Computed values

Y₃Nb₆C₄Te₃ (space group P4/mmm, No. 123) (no spin) was studied in r²SCAN+rVV10, where its volume equals 18.8 Å^3/atom. Within RPBE against the same mixture relaxed again, TcTe7S4O27F (space group P1) (compare: mixture) is found to have a RPBE reaction energy for formation from the competing phases of 41 meV/atom. Within DFT-r2SCAN, MgGeP₂ (space group Pna2₁, No. 33) is found to have a mass density of 2.98 g cm⁻³, a formation energy with respect to competing phases of 6 meV/atom and an atomisation energy per atom of 3.49 eV per atom. Measurements on MgGeP2 (sphalerite, F-43m) find a density of 2.92 g/cm³ (298 K, X-ray). K₃SiPo₃ (space group C2/c, No. 15) was studied in DFT-r2SCAN, where its high-frequency dielectric constant ε∞ (r2SCAN) equals 5.73. Ac₂Pd₂O₇ (space group Fd3̄m, No. 227) was studied in DFT-r2SCAN, where its calculated band gap equals 0.62 eV. Within the study of doping limits (r²SCAN+rVV10, against HSE06's band edges), ordered Cs₀.₁₂₅K₀.₈₇₅Si (space group P4₁22, No. 91) is found to have an n-type dopability limit below the conduction-band minimum (CBM) of 0.11 eV, a p-type dopability limit above the valence band edge of -0.05 eV and a doping limit (lesser of n-type and p-type) of -0.05 eV. Within r²SCAN+rVV10, ZnAlPSe (space group R3m, No. 160) is found to have a magnetic moment of 0.00 Bohr magnetons per atom. Within DFT-r2SCAN, Ba₂IrPtSi₂ (space group P2₁, No. 4) is found to have a K0 of 82 GPa. Within DFT-r2SCAN, Hf₃TaVSi₃N (space group P3̄1m, No. 162) is found to have a mass density of 10.82 g cm⁻³, an atomisation energy per atom of 6.70 eV per atom and a DOS(EF) of 0.489 per eV per atom. Ni₇CuGe₂Si₂ (space group P6̄2m, No. 189) was studied in DFT-r2SCAN, where its mass density equals 8.10 g cm⁻³, its formation energy with respect to competing phases equals 20 meV/atom, its atomisation energy per atom equals 4.82 eV per atom and its DOS(EF) equals 0.19 per eV per atom. PrOI (space group P4/nmm, No. 129) was studied in DFT-r2SCAN, where its mass density equals 5.79 g cm⁻³ and its formation energy with respect to competing phases equals -154 meV/atom. BiW₂O₇ (space group P2/c, No. 13) (compare: mixture) was studied in BEEF-vdW, where its energy of formation ΔEf at the BEEF-vdW level equals -1.903 eV per atom, its BEEF-vdW ensemble standard deviation of the formation energy equals 0.255 eV per atom, its ensemble spread of the energy of decomposition into competing phases equals 26 meV/atom and its fraction of the ensemble in which it is lower in energy than the mixture of competing phases equals 3 %. BN (space group P6₃mc, No. 186) was studied in r²SCAN+D4, where its magnetic moment equals 0.00 Bohr magnetons per atom. Within DFT-HSE06, CuHgBe₂InTe₅ (space group P1, No. 1) is found to have a calculated band gap of 1.79 eV. Hf₃S₄ (space group P6₃/m, No. 176) was studied in DFT-r2SCAN, where its mass density equals 7.25 g cm⁻³, its formation energy with respect to competing phases equals 63 meV/atom, its atomisation energy per atom equals 6.10 eV per atom and its DOS(EF) equals 0.20 per eV per atom. Zn₂Be₃Te₅ (space group P2₁, No. 4) was studied in DD-r²SCANH with spin-orbit coupling, where its calculated band gap equals 2.77 eV. Within DFT-r2SCAN, the (101̄2) face of Nb₅N₆ (space group P6₃/mcm, No. 193) is found to have a workfunction of 3.35 eV. Within DFT-HSE06, AgBiOTe (space group P4/nmm) is found to have a ΔHf of -0.56 eV per atom. Within r²SCAN, against HSE06's band edges, a Mn substitutional on Fe in FeGeSi₃₀ (space group P1, No. 1) is found to have a donor energy level below the bottom of the conduction band of 0.67 eV, a classical carrier capture barrier ΔEb of 1.01 eV and a peak position of the acceptor luminescence band of 0.58 eV. Within DFT-r2SCAN, HfSnO₄ (space group Pmmm, No. 47) is found to have a volume of 12.3 Å^3/atom. Within r²SCAN+U ΔSCF, scaled to measurement, Sr3SiO5 (space group P4/ncc) is found to have an estimated position of the lowest-energy 4f–5d absorption of trivalent cerium of 2.95 eV. GaTaO₄ (space group I4₁md, No. 109) was studied in DFT-HSE06, where its magnetic moment equals 0.00 Bohr magnetons per atom. Within DFT-r2SCAN, Zr₂Zn₃ (space group I4/mmm, No. 139) is found to have a calculated band gap of 0.00 eV. Hf₆Ta₃Sn₄C₆ (space group P3̄m1, No. 164) was studied in DFT-PBEsol, where its K0 equals 159 GPa.